Computed values

Calculations on neutral antisite Si on the Co sublattice (Si_Co) in Co3Al3Si (space group #166) (28-atom cell, from the pure elements) with r2SCAN+rVV10 yield a ΔEf of 2.39 eV.
Calculations on neutral antisite Sc on the Ru sublattice (Sc_Ru) in Sc3RuAl2 (space group #123) (24-atom cell, from the pure elements) with PBEsol yield a ΔEf of 2.25 eV.
Calculations on neutral antisite Co on the Pt sublattice (Co_Pt) in Co2Pt (space group #62) (24-atom cell, Co-rich) with r2SCAN+rVV10 (remark: doubtful: it includes the strain energy of another functional's geometry) yield a ΔEf of 0.19 eV.
With PET-OMat-S (machine-learned potential), we obtain for neutral antisite Rh on the Hf sublattice (Rh_Hf) in Hf2V3Rh (space group #166) (24-atom cell, from the pure elements) a ΔEf of 0.31 eV.
With LAK, we obtain for neutral interstitial Cs (Cs_i) in CsLiTeCl6 (space group #149) (27-atom cell, from the pure elements) (remark: doubtful: it includes the strain energy of another functional's geometry) a ΔEf of -1.67 eV.
Calculations on neutral antisite Zr on the Pd sublattice (Zr_Pd) in ZrPd2 (space group #139) (27-atom cell, Zr-rich) with HSE06 (remark: doubtful: it includes the strain energy of another functional's geometry) yield a ΔEf of 0.39 eV.
Calculations on a neutral Ti-on-Sr antisite in cubic SrTiO3 (space group Pm-3m) (40-atom cell, from the pure elements) with r2SCAN (remark: doubtful: the cell's symmetry or starting geometry may have kept it from a lower structure) yield a ΔEf of 4.49 eV.
With r2SCAN+rVV10, we obtain for the neutral Ti vacancy (V_Ti) (10-fold site) in Ti3Co5 (space group #55) (32-atom cell, Ti-rich) (remark: doubtful: it includes the strain energy of another functional's geometry) a ΔEf of 2.54 eV.
With LDA, we obtain for a neutral F interstitial defect (F_i) in TiMoS2Se2 (space group #156) (24-atom cell, from the pure elements) (remark: doubtful: it includes the strain energy of another functional's geometry) a ΔEf of -3.10 eV.
With PBEsol, we obtain for the neutral Ni vacancy (V_Ni) (9-fold site) in Pt3Ni3Ge4 (space group #38) (30-atom cell, from the pure elements) a ΔEf of 0.91 eV.
Calculations on a neutral O vacancy (2-fold site) in LiAlSi2O6 (space group C222) (40-atom cell, from the pure elements) with r2SCAN+D3(BJ)-ATM yield a ΔEf of 6.15 eV.
Calculations on the neutral Si vacancy (V_Si) in TiWSi (space group #62) (24-atom cell, from the pure elements) with PET-OMAD-S (machine-learned potential) yield a ΔEf of 3.69 eV.
With r2SCAN+SOC, we obtain for the neutral P vacancy (V_P) in Hf3P (space group #63) (24-atom cell, Hf-rich) (remark: doubtful: it includes the strain energy of another functional's geometry) a ΔEf of 1.38 eV.
Calculations on neutral antisite Al on the Rh sublattice (Al_Rh) in Rh2CuAl (space group #123) (32-atom cell, from the pure elements) with HSE06 (remark: doubtful: it includes the strain energy of another functional's geometry) yield a ΔEf of -0.63 eV.
With r2SCAN+rVV10, we obtain for the neutral Se vacancy (V_Se) in ordered Cd0.25Hg0.75Se0.25Te0.75 (space group #38) (32-atom cell, from the pure elements) a ΔEf of 2.23 eV.
With r2SCAN, we obtain for the neutral Hf vacancy (V_Hf) in a sheet of HfZrTaSe6 (36-atom cell, from the pure elements) a ΔEf of 3.98 eV.